Computed values

[HSE06] O₇Sr₈ (space group Fm3̄m, No. 225): calculated minimum vertical gap between the valence and conduction bands = 1.74 eV
[HSE06] MgZnSnO4 (space group P4122): calculated minimum vertical gap between the valence and conduction bands = 4.22 eV, calculated density = 5.64 g/cm³, decomposition energy (negative if stable) = -18 meV per atom
[HSE06] AlMgNa₃O₆Sn (space group C2, No. 5): calculated minimum vertical gap between the valence and conduction bands = 5.40 eV, calculated band gap including spin-orbit coupling = 5.27 eV
[HSE06] AsCl₃Cs₄ (space group P2₁, No. 4): calculated minimum vertical gap between the valence and conduction bands = 1.39 eV
[HSE06] HfSe₃TeZr (space group C2/m, No. 12): calculated minimum vertical gap between the valence and conduction bands = 0.55 eV, calculated band gap including spin-orbit coupling = 0.25 eV, calculated density = 5.90 g/cm³, decomposition energy (negative if stable) = 12 meV per atom
[HSE06] BaBiGeIMg₃ (space group P3̄m1, No. 164): calculated minimum vertical gap between the valence and conduction bands = 1.23 eV
[r2SCAN+U] AlFeLa₂O₆ (space group R3̄, No. 148): calculated minimum vertical gap between the valence and conduction bands = 2.67 eV, calculated band gap including spin-orbit coupling = 2.67 eV
[r2SCAN+rVV10] Mo₁₂O₄₇SeTiZr₅ (space group Cm, No. 8): calculated minimum vertical gap between the valence and conduction bands = 1.87 eV